DFT results

[r2SCAN+U] orthorhombic Na2TiVO5 in Cmc21: energy above the convex hull = 45 meV per atom, mass density = 3.53 g/cm3